Computed values

LiGaGe2N4 in I-42m, tetragonal, temperature: 300
functional: Boltzmann equation in PET-MAD, on a structure that the potential relaxed and DFT didn't
average κL at 300 K (MLIP, BTE): 72.73 W/mK
lattice thermal conductivity (LTC) along the highest-LTC direction, MLFF-based BTE, 300 K: 74.41 W/mK
lowest directional lattice thermal conductivity at 300 K from the Boltzmann transport equation with a machine-learning interatomic potential: 69.38 W/mK
lattice thermal conductivity anisotropy ratio κ_max/κ_min at 300 K (BTE, machine-learned potential): 1.07
κL,avg (300 K, isotopically pure, BTE, MLIP): 82.60 W/mK
average phonon broadening relative to mode frequency at 300 K from the BTE with a machine-learning force field: 0.32 %